Calculated properties

Within PBEsol, KNa₅Sb₂O₈ (space group P2, #3) is found to have an average distance from K to its 2 nearest neighbors of 2.504 Å and an average distance from Na to its 2 nearest neighbors of 2.330 Å.